formula & space group & case & theory & remark & result \\
\hline
NaSbTe$_2$ & No. 166 & - & HSE06+D3 & without LO-TO splitting & highest Γ-point phonon frequency 182 cm⁻¹ \\
SrO2 & Immm & - & HSE06 & - & computed energy band gap 4.25 eV \\
BaAu$_2$GeS$_4$ & No. 23 & - & r²SCAN+rVV10 & - & average volume per atom 24.6 Å3/atom \\
Pb3Sn & P-4m2 & (210) surface & r²SCAN & - & surface energy γ 0.44 J m-2 \\